DFT results

polar orthorhombic (Pca21) ZrO2, (101) film at -1% biaxial strain by r2SCAN (remark: not checked against measurements) -> mean static dielectric constant at fixed strain 25.0, εzz^S (static, z along the film normal) 25.0, mean electronic dielectric constant 5.04, static dielectric tensor component ε11 at fixed strain, with 1 along the long axis a 21.5, clamped static relative permittivity along b 26.4, low-frequency dielectric constant along [001], the polar axis, at constant strain 27.2
tetragonal (P42/nmc) ZrO2 with La on 6.25% of the cation sites and Ta on 6.25% of the cation sites, stress-free, one quasi-random Zr28La2Ta2O64 cell by LDA (remark: the same calculation in r2SCAN+rVV10 missed its lab check) -> mean static dielectric constant at fixed strain 45.2, smallest principal component of the clamped static dielectric tensor 25.1, median principal value of the static relative permittivity tensor, constant strain 44.3, ε_max^S (static, largest principal value) 66.0
tetragonal P42/nmc Hf0.5Zr0.5O2 with Y substituting 6.25% of the cation sites and charge-compensating vacancies on 1.56% of the O sites, clamped to the polar phase's (001) plane at +3% biaxial strain, in its own lowest orientation, one quasi-random Hf15Zr15Y2O63 cell by LDA (remark: the same calculation in r2SCAN+rVV10 missed its lab check; the tetragonal cell is distorted, and is tetragonal only on average) -> mean static dielectric constant at fixed strain 31.3, ε⊥ at constant strain (4-fold axis in-plane) 28.6, smallest principal component of the clamped static dielectric tensor 18.5, median principal value of the static relative permittivity tensor, constant strain 27.7, ε_max^S (static, largest principal value) 47.7
Y,Gd-codoped polar orthorhombic (Pca2_1) HfO2 with Y on 3.12% and Gd on 3.12% of the cation sites and compensating vacancies on 1.56% of the O sites, stress-free, one quasi-random Hf30YGdO63 cell by r2SCAN -> mean static dielectric constant at fixed strain 21.8, static dielectric tensor component ε11 at fixed strain, with 1 along the long axis a 19.3, clamped static relative permittivity along b 23.2, low-frequency dielectric constant along [001], the polar axis, at constant strain 22.9
monoclinic (P21/c) HfO2 with In on 6.25% of the cation sites and Nb on 6.25% of the cation sites, stress-free, one quasi-random Hf28In2Nb2O64 cell by LDA -> mean static dielectric constant at fixed strain 18.3, smallest principal component of the clamped static dielectric tensor 14.8, median principal value of the static relative permittivity tensor, constant strain 19.2, ε_max^S (static, largest principal value) 21.0
perovskite SrTiO3 supercell of 4 formula units with 1 Ti replaced by Zn and another 2 by Ta, lowest arrangement found, stress-free, space group P1, pseudocubic axes a ≤ b ≤ c, single domain at 0 K and fixed strain by PBEsol (remark: the same calculation in r2SCAN+rVV10 missed its lab check; a very soft mode makes the permittivity uncertain along one axis; functionals disagree over twofold along one direction; functionals disagree on whether it's polar; the cell is polar, so this may be a frozen ferroelectric's response; omits the quantum motion that keeps real SrTiO3 non-polar) -> average static dielectric constant 262, εa(0) 340, static relative permittivity along the b axis 168, static dielectric constant along c 277
Pca2₁ HfO2 with La on 6.25% and Ta on 6.25% of the cation sites, (001) film at -2% biaxial strain, one quasi-random Hf28La2Ta2O64 cell by r2SCAN (remark: not checked against measurements) -> mean static dielectric constant at fixed strain 21.9, εzz^S (static, z along the film normal) 23.1, mean electronic dielectric constant 4.78, static dielectric tensor component ε11 at fixed strain, with 1 along the long axis a 19.3, clamped static relative permittivity along b 23.4, low-frequency dielectric constant along [001], the polar axis, at constant strain 23.1
Si-doped monoclinic ZrO2 (P21/c) with 6.25% of cation sites substituted, clamped to the polar phase's (111) plane at +1% biaxial strain, in its own lowest orientation, one quasi-random Zr30Si2O64 cell by r2SCAN (remark: not checked against measurements; the monoclinic phase is strongly distorted) -> mean static dielectric constant at fixed strain 29.9, out-of-plane static dielectric constant at constant strain, long axis about 55° and twofold axis about 55° off the film normal, the normal lying in its acute angle 22.9, mean electronic dielectric constant 4.73, smallest principal component of the clamped static dielectric tensor 18.7, median principal value of the static relative permittivity tensor, constant strain 26.6, ε_max^S (static, largest principal value) 44.4
perovskite BaTiO3 with 2 Y for Ti and 1 O vacancy in 8 formula units, lowest arrangement found, stress-free, space group P1, pseudocubic axes a ≤ b ≤ c, single domain at 0 K and fixed strain by r²SCAN+rVV10 with PBEsol's Born charges and ε∞ (remark: this method missed its lab check) -> average static dielectric constant 25.0, εa(0) 24.7, static relative permittivity along the b axis 24.7, static dielectric constant along c 25.7
Ba-substituted polar orthorhombic HfO2 with Ba on 3.12% of cation sites and 1.56% of the O sites vacant to compensate it, (111) film at +2% biaxial strain, one quasi-random Hf31BaO63 cell by LDA (remark: not checked against measurements) -> mean static dielectric constant at fixed strain 23.3, εzz^S (static, z along the film normal) 21.8, mean electronic dielectric constant 5.12, static dielectric tensor component ε11 at fixed strain, with 1 along the long axis a 20.8, clamped static relative permittivity along b 25.1, low-frequency dielectric constant along [001], the polar axis, at constant strain 24.1
Cd-substituted perovskite SrTiO3 (1 Cd on Sr sites per 4 formula units), stress-free, space group Amm2, pseudocubic axes a ≤ b ≤ c, single domain at 0 K and fixed strain by LDA (remark: the same calculation in r2SCAN+rVV10 missed its lab check; functionals disagree over twofold along one direction; functionals disagree on how polar it is; the cell is polar, so this may be a frozen ferroelectric's response; omits the quantum motion that keeps real SrTiO3 non-polar) -> average static dielectric constant 399, εa(0) 433, static relative permittivity along the b axis 126, static dielectric constant along c 640
monoclinic P21/c ZrO2 co-doped with Ca (3.12%) and Nb (6.25%) on the cation sublattice, stress-free, one quasi-random Zr29Nb2CaO64 cell by r²SCAN+rVV10 -> mean static dielectric constant at fixed strain 20.7, smallest principal component of the clamped static dielectric tensor 16.5, median principal value of the static relative permittivity tensor, constant strain 21.9, ε_max^S (static, largest principal value) 23.7